Calculated properties

DD-r2SCANH run on Cs2NaCoC6N6 (Fm-3m), +2.4% biaxial strain in the (001) plane finished: calculated lowest direct band-gap energy E_dir = 9.980 eV